Computed values

crystal; system; method; remark; result
supported Cu2 cluster on low-cristobalite SiO2(101) covered with OSiMe3 at 2.4 groups/nm² and OH at 2.4 groups/nm²; lowest-lying isomer found, unreacted with the support; r²SCAN+rVV10; "this method missed its lab check; an atom lies within the surface; may include a change of the surface itself"; "energy gain per atom on clustering of isolated adatoms (positive if clustering is favourable) 1.26 eV; adatom detachment energy (one atom, final state an isolated adatom) 2.52 eV"
6-atom Co cluster on TiN(111) terminated by a complete O layer at the positions of the next N layer; lowest-lying isomer found, unreacted with the support; r²SCAN+rVV10; "this method missed its lab check; an idealized termination"; "energy gain per atom on clustering of isolated adatoms (positive if clustering is favourable) 0.29 eV; adatom detachment energy (one atom, final state an isolated adatom) 0.79 eV; energy released per atom on forming the adsorbed cluster from free gas-phase atoms (positive if exothermic) 3.15 eV; E_4 + E_2 − EN (adsorbed clusters, N the total number of atoms) 1.56 eV"
Ti 4-mer on Si(111) with a complete CH3 termination of one CH3 on every top Si atom; lowest-lying isomer found, unreacted with the support; HSE06+D3(BJ)//r²SCAN+rVV10; "the same calculation in r2SCAN+rVV10 missed its lab check; an atom lies within the surface; includes the cost of raising sunken adatoms to the surface; a much lower form may have been missed; rests on an intact structure that is metastable against reacting with the surface; the program warned about an electronic state"; energy gain per atom on clustering of isolated adatoms (positive if clustering is favourable) -0.52 eV
a 6-atom Ag cluster on θ-TaN(0001), with a full layer of NH in the places of the next N; lowest form found, unreacted with the surface; RPBE; "the same calculation in r2SCAN+rVV10 missed its lab check; a larger cell may hold a lower, longer shape; a cluster changed between flat and heaped in this method; an idealized termination"; "energy gain per atom on clustering of isolated adatoms (positive if clustering is favourable) 1.07 eV; adatom detachment energy (one atom, final state an isolated adatom) 1.81 eV; per-atom energy with the bulk metal as zero 0.77 eV; energy released per atom on forming the adsorbed cluster from free gas-phase atoms (positive if exothermic) 1.24 eV; E_4 + E_2 − EN (adsorbed clusters, N the total number of atoms) 1.76 eV; E_3 + E_3 − EN (adsorbed clusters, N the total number of atoms) 2.22 eV"
Ru_6 cluster adsorbed on Ru(0001); lowest-lying isomer found, unreacted with the support; GGA-PBEsol; the same calculation in r2SCAN+rVV10 missed its lab check; "energy gain per atom on clustering of isolated adatoms (positive if clustering is favourable) 0.65 eV; adatom detachment energy (one atom, final state an isolated adatom) 1.04 eV; per-atom energy with the bulk metal as zero 0.87 eV; energy released per atom on forming the adsorbed cluster from free gas-phase atoms (positive if exothermic) 6.89 eV; E_3 + E_3 − EN (adsorbed clusters, N the total number of atoms) 1.44 eV"
clean α-Al2O3(0001) surface with an adsorbed Ni_4 cluster; lowest-lying isomer found, unreacted with the support; rev-vdW-DF2; "the same calculation in r2SCAN+rVV10 missed its lab check; the flat form isn't level"; "energy gain per atom on clustering of isolated adatoms (positive if clustering is favourable) 1.40 eV; adatom detachment energy (one atom, final state an isolated adatom) 2.07 eV; per-atom energy with the bulk metal as zero 1.71 eV; E_2 + E_2 − EN (adsorbed clusters, N the total number of atoms) 1.65 eV"
Ta ad-cluster of 4 atoms on a freestanding MoS2 sheet one layer thick, lacking one in 16 of its top S atoms; lowest-lying isomer found, unreacted with the support; r²SCAN+rVV10; "this method missed its lab check; each separated part has a vacancy of its own; rests on an intact structure that is metastable against reacting with the surface; the flat form isn't level"; "energy gain per atom on clustering of isolated adatoms (positive if clustering is favourable) -0.30 eV; adatom detachment energy (one atom, final state an isolated adatom) 0.23 eV; E_2 + E_2 − EN (adsorbed clusters, N the total number of atoms) 0.83 eV"